Li$_{2}$IrBr$_{5}$Cl (P1, No. 1) | LDA (remark: doubtful: it includes the strain energy of another functional's geometry) | energy of mixing from Li2IrCl6 and Li2IrBr6 in the R-3 structure 0.317 meV/atom